Formula & Case & Functional & Remark & Result \\
\hline
hydrogenated amorphous carbon with 36 atomic percent hydrogen (simulated as C₉₆H₅₄) & reaction C-C + HBr → C-Br + H-C of one molecule with one C-C bond, typical 1.58 Å C–C bond, attacked C bonded to 2 H and 2 C, leaving C to 1 H and 3 C at angles 101°, 106°, 113° to the bond, in the product & r2SCAN+rVV10 & the glass is a bond-switching model & net Bader charge of the carbon atom under attack -0.03 e; Bader charge of the leaving carbon 0.00 e; q_Bader(Br of the molecule) -0.17 e; Bader charge on the transferred H atom 0.02 e \\
the aqueous equilibrium [Mn(H2O)6]³⁺ + H2PO4⁻ ⇌ [Mn(H2PO4)(H2O)5]²⁺ + H2O & ligand, in any protonation state: phosphate & LC-ωPBE-D3(BJ)/SMD//B3LYP-D4 with no outer waters & the same calculation in ωB97M-V/SMD missed its lab check; the method's mean absolute error on like measurements is 10.4 log units & base-10 logarithm of the binding constant K at 25 °C 15.7 \\